{"formula": "GaNi2LaSb", "sg": "P4/nmm", "xc": "DFT (r2SCAN)", "R(450 nm) [%]": 41, "R(550 nm) [%]": 40, "R(633 nm) [%]": 47, "R(650 nm) [%]": 48}
{"formula": "Ga2PdDy", "sg": "Cmcm", "xc": "DFT (r2SCAN)", "mean Bader charge on dysprosium atoms [e]": 1.58, "mean Bader charge on palladium atoms [e]": -1.13, "mean Bader charge on gallium atoms [e]": -0.22}
{"formula": "Rb6TeO6", "sg": "R-3", "xc": "hybrid DFT (HSE06)", "calculated direct band gap [eV]": 2.83, "calculated band-gap energy (incl. SOC) [eV]": 2.81, "calculated min. direct gap (incl. SOC) [eV]": 2.83}
{"formula": "Sn4Pt2Ba3", "sg": "C2/m", "xc": "DFT (r2SCAN)", "R(450 nm) [%]": 37, "R(550 nm) [%]": 41, "R(633 nm) [%]": 47, "R(650 nm) [%]": 48}
{"formula": "SrVF6", "sg": "P-1", "xc": "r2SCAN+U", "C45 [GPa]": 7.1, "C46 [GPa]": 8.9, "C56 [GPa]": 7.6}
{"formula": "GaIn2I3", "sg": "Immm", "xc": "r2SCAN+rVV10 shifted to the HSE06 gap", "n∞": 2.77, "electronic contribution to the dielectric constant": 7.68, "n at 589 nm": 3.25, "long-wavelength birefringence": 0.032, "birefringence at a wavelength of 589 nm": 0.056, "direct absorption onset at α = 1 μm⁻¹ [eV]": 1.67}
{"formula": "Fe2Mn5", "sg": "C2/c", "xc": "DFT (r2SCAN)", "average QTAIM atomic volume of Mn [Å3]": 13.2, "average QTAIM atomic volume of Fe [Å3]": 13.6}
{"formula": "Ca2N2Se", "sg": "P-1", "xc": "DFT (r2SCAN)", "electron DOS effective mass [m_e]": 0.98, "effective density of states in the conduction band at room temperature [per cm³]": 2.4e+19, "CB1–CB2 separation within the CBM spin channel [eV]": 0.31, "hole eff. mass [m_e]": 1.9, "density of states effective mass of holes [m_e]": 2.1, "effective DOS Nv (T = 300 K) [per cm³]": 7.8e+19}
{"formula": "ordered SrPt2Sb1.5As0.5", "sg": "P-4m2", "xc": "DFT (r2SCAN)", "volume-normalized absorption cross section of a small nanosphere in water (400–700 nm) [μm²/μm³]": 26, "volume-normalized absorption cross section of a small nanosphere in water (700–1350 nm) [μm²/μm³]": 6.2}
{"formula": "ordered In0.625Ga0.375", "sg": "Cmmm", "xc": "DFT (r2SCAN)", "mean Bader charge on indium atoms [e]": 0.03, "mean Bader charge on gallium atoms [e]": -0.05}
{"formula": "Au8Cu3Pd8", "sg": "P-1", "xc": "DFT (r2SCAN)", "ρλ figure of merit along the worst transport axis [×10⁻¹⁶ Ω m²]": 14.5}
{"formula": "Al2ZnO4 spinel", "xc": "DFT (r2SCAN)", "O-site field-gradient asymmetry parameter": 0.00, "unsigned quadrupole coupling constant (QCC) of O [MHz]": 0.974, "highest-frequency O NQR line [MHz]": 0.292}